{"compound": "WOBr4 (tungsten oxytetrabromide)", "space_group": "I4", "method": "r2SCAN+rVV10", "cell volume per atom [Å³/atom]": 26}
{"compound": "V2Co3Si", "space_group": "P6_3/mmc", "method": "r2SCAN meta-GGA", "magnetic moment per atom [Bohr magnetons per atom]": 0.0}
{"compound": "KBF2(OH)2", "space_group": "Fdd2", "method": "r2SCAN+rVV10", "volumetric mass density [g/cm³]": 2.29, "energy above the convex hull of competing phases [meV atom⁻¹]": 29, "E_coh per atom [eV per atom]": 4.68}
{"compound": "KMn4AsTe3", "space_group": "I4mm", "method": "r2SCAN+rVV10", "largest site-resolved magnetic moment [μ_B]": 4.13, "saturation magnetisation μ_0M_s [T]": 0.00, "FM stabilisation energy against the most favourable competing order [meV per magnetic atom]": -333}
{"compound": "Na2Zn(CO3)2", "space_group": "R-3", "method": "r2SCAN meta-GGA", "formation enthalpy [eV per atom]": -1.7}
{"compound": "RbGaS3", "space_group": "P2_1/c", "method": "r2SCAN meta-GGA", "formation enthalpy [eV per atom]": -1.0}
{"compound": "CrWO3F3", "space_group": "P1", "method": "r2SCAN+U", "volumetric mass density [g/cm³]": 5.43, "energy above the convex hull of competing phases [meV atom⁻¹]": 6}
{"compound": "Mg7Fe3O10", "space_group": "P4/mmm", "method": "r2SCAN+U", "magnetic moment per atom [Bohr magnetons per atom]": 0.0}
{"compound": "EuPd2Al", "space_group": "Cmcm", "method": "r2SCAN meta-GGA", "cell volume per atom [Å³/atom]": 20}
{"compound": "KAgF4 (potassium tetrafluoroargentate(III))", "space_group": "I4/mcm", "method": "r2SCAN meta-GGA", "computed smallest direct band-gap energy E_g,dir [eV]": 2.28}
{"compound": "TlCdF3", "space_group": "P4mm", "method": "r2SCAN meta-GGA", "magnetic moment per atom [Bohr magnetons per atom]": 0.0}
{"compound": "NaBS2O8", "space_group": "I-4", "method": "G₀W₀@r2SCAN (without spin-orbit coupling, for such light atoms)", "computed direct QP gap (G₀W₀+SOC) [eV]": 10.38, "computed energy difference between the lowest direct and fundamental quasiparticle gaps (G₀W₀ including spin–orbit coupling) [eV]": 0.19}